{"compound": "monoclinic HfO2", "space_group": "P21/c", "system": "Ca on Hf's site next to Ta on Hf's site, charge -2, spin 1/2, about C1 symmetry, nucleus: Hf with 7 O at 2.04 to 2.24 Å, 3.58 Å from the atom with the most spin", "method": "r2SCAN on HSE06 geometries", "spin-up minus spin-down electron count in the atom's Voronoi cell [electrons]": 0.004}
{"compound": "diamond cubic Si", "space_group": "#227", "system": "tin–nickel defect pair (Sn_Si–Ni_i), charge +1, spin 1/2, about Cs symmetry, nucleus: Si with 4 Si at 2.36 Å, 5.9 Å from the atom with the most spin, mean of 2 alike", "method": "HSE06", "remark": "sensitive to the k-mesh", "spin-up minus spin-down electron count in the atom's Voronoi cell [electrons]": 0.015, "PAW-sphere s spin population of the atom [electrons]": 0.001, "l = 1 component of the spin population in the atom's PAW sphere [electrons]": 0.006, "integrated d spin density inside the atomic PAW sphere [electrons]": 0.001}
{"compound": "HfZrO4", "space_group": "#7", "system": "gallium–yttrium defect pair (Ga_Hf–Y_Hf), polar orthorhombic phase, Hf and Zr in alternate (001) planes, charge -1, spin 1/2, about C1 symmetry, nucleus: Y with 7 O at 2.15 to 2.52 Å, part of the defect, 2.52 Å from the atom with the most spin", "method": "DD-PBE0 on HSE06 geometries", "remark": "a lower, rearranged state exists", "spin-up minus spin-down electron count in the atom's Voronoi cell [electrons]": 0.002}
{"compound": "4H-SiC", "space_group": "#186", "system": "magnesium–silicon defect pair (Mg_Si–Si_C), 4H polytype, charge +3, spin 1/2, on the quasi-cubic site of C and the quasi-cubic site of Si, about Cs symmetry, nucleus: Si with 4 C at 1.86 to 1.89 Å, 2.86 Å from the atom with the most spin, mean of 3 alike", "method": "r2SCAN on HSE06 geometries", "spin-up minus spin-down electron count in the atom's Voronoi cell [electrons]": 0.016}